Simulation summary

When Ca5La [Amm2, #38] is calculated with r²SCAN, the N_3d(E_F) of Ca in states/(eV·Ca atom) is 0.44, the N_5d(E_F) of La in states/(eV·La atom) is 1.46 and the N_4f(E_F) of La in states/(eV·La atom) is 0.074.
We ran HSE06 on VF3·3H2O [R3m, #160] and found that its calculated E_g^dir is 3.96 eV.
We ran r²SCAN on IrCu5Zn6 [Cmmm, #65] and found that its unscreened Drude plasma frequency ħω_p is 5.71 eV, its minimum Drude plasma frequency over polarization directions is 5.16 eV, its lowest plasmon energy ħω_pl is 13.78 eV, its plasmonic quality factor −ε_1/ε_2 at 633 nm is 1.2, its opaque-surface solar absorptance α_sol is 27 % and its daylight transmittance of a 10 nm film is 34 %.
When sulfoapatite Ba10(PO4)6S is calculated with r²SCAN shifted to the HSE06 gap, the refractive index at 589 nm (E ⊥ c) is 1.75 and the n_c(589 nm) is 1.76.
When TaNb2B6 [P6/mmm, #191] is calculated with r²SCAN, the ρ × λ (worst axis) is 6.52 ×10⁻¹⁶ Ω m².
When Sc3Ni8Zn [R3m, #160] is calculated with r²SCAN, the G is 66.9 GPa, the Young's modulus E is 176 GPa, the lateral contraction ratio ν is 0.32, the crystallographic density D_x is 7.16 g/cm3, the bulk modulus −V(∂P/∂V) is 160 GPa and the universal elastic anisotropy (A_U) is 0.30.
When Rh2CuIn [P4/mmm, #123] is calculated with r²SCAN, the abs. cross section per particle volume (small sphere in water, 400–700 nm) is 17 μm²/μm³ and the abs. cross section per particle volume (small sphere in water, 700–1350 nm) is 6.3 μm²/μm³.
When CuGaCl4 [P-42c] is calculated with GW (G0W0@r²SCAN), the Z_VBM is 0.70 and the Z_CBM is 0.82.
When Ce3CuS6 [Cmc21, #36] is calculated with r²SCAN, the energy above hull (E_hull) is 27 meV/atom, the crystal binding energy relative to isolated atoms is 5.24 eV per atom and the crystallographic density D_x is 4.82 g/cm3.
We ran r²SCAN on Mn3CoSi [P213, #198] and found that its electric field gradient V_zz at Mn is 4.28 ×10²¹ V/m², its electric field gradient asymmetry η at the manganese nucleus is 0.63, its Mn quadrupolar coupling constant C_Q (absolute value) is 34.2 MHz, its highest-frequency Mn NQR line is 9.61 MHz, its electric field gradient V_zz at Co is 3.15 ×10²¹ V/m² and its electric field gradient asymmetry η at the cobalt nucleus is 0.19.
When Ag2NiMn2S6 [C2/m] is calculated with r²SCAN, the electric field gradient V_zz at Mn is 0.64 ×10²¹ V/m², the electric field gradient asymmetry η at the manganese nucleus is 0.52, the Mn quadrupolar coupling constant C_Q (absolute value) is 5.14 MHz and the highest-frequency Mn NQR line is 1.47 MHz.
We ran r²SCAN on UNbB4 [P6/mmm, #191] and found that its B quadrupolar coupling constant C_Q (absolute value) is 0.133 MHz and its highest-frequency B NQR line is 0.067 MHz.